DFT results

Ar + Xe system (two neutral atoms in free space), lowest electronic state found, relative to the separated-atom limit by scalar-relativistic PBE0 (remark: the same calculation in r2SCAN missed its lab check on noble gases' repulsion below 80 eV) → interaction potential at an internuclear distance of 2 Å 8.743 eV, interaction potential at an internuclear distance of 2.2 Å 4.863 eV, interaction potential at an internuclear distance of 2.4 Å 2.647 eV, interaction potential at an internuclear distance of 2.6 Å 1.409 eV, interaction potential at an internuclear distance of 2.8 Å 0.731 eV, interaction potential at an internuclear distance of 3 Å 0.369 eV
Ar + Re system (two neutral atoms in free space), lowest electronic state found, relative to the separated-atom limit by scalar-relativistic LDA (remark: not checked against measurements) → interaction potential at an internuclear distance of 0.7 Å 591.2 eV, interaction potential at an internuclear distance of 0.8 Å 357.4 eV, interaction potential at an internuclear distance of 0.9 Å 219.8 eV
an isolated pair of neutral Fe and Tl atoms, lowest electronic state found, relative to the separate atoms by scalar-relativistic ωB97M-V (remark: not checked against measurements) → interaction potential at an internuclear distance of 0.8 Å 461.7 eV, interaction potential at an internuclear distance of 0.9 Å 285.4 eV
O + Rb system (two neutral atoms in free space), lowest electronic state found, relative to the separated-atom limit by scalar-relativistic LDA (remark: not checked against measurements) → interaction potential at an internuclear distance of 0.15 Å 9834.9 eV, interaction potential at an internuclear distance of 0.2 Å 5717.3 eV, interaction potential at an internuclear distance of 0.25 Å 3678.9 eV, interaction potential at an internuclear distance of 0.3 Å 2433.2 eV, interaction potential at an internuclear distance of 0.35 Å 1658.1 eV, interaction potential at an internuclear distance of 0.4 Å 1165.1 eV